DFT results

## ScCu3Se3 (space group R-3), at 10 GPa
PET-OMat-S+D3(BJ) (machine-learned potential) results
cell volume per atom: 15.9 Å³ per atom

## SnZnTe₂ (space group P6₃mc, No. 186)
GGA-PBE results
formation energy from the elements: -0.24 eV per atom

## zinc blende NbN (space group F4̄3m, No. 216)
r2SCAN meta-GGA results
remark: doubtful: it includes the strain energy of another functional's geometry
energy relative to the WC-type phase: 473.2 meV atom⁻¹

## Ca₃Sn₂O₇ (space group Cmcm, No. 63)
r2SCAN meta-GGA results
formation energy from the elements: -2.61 eV per atom